Simulation summary

hexagonal Ru$_{2}$Co (P$\bar{6}$m2, hexagonal), (11$\bar{2}$0) face, 4.0 Å thick by BLYP -> electron work function 3.8 eV
Mo2Te3Se, sheet by HSE06 -> computed electronic band gap 1.7 eV